First-principles data

ScTiCu4In2 in P4/mmm by r2SCAN -> D(E) averaged from about 0.4 eV below to about 0.4 eV above EF 0.329 states/eV per atom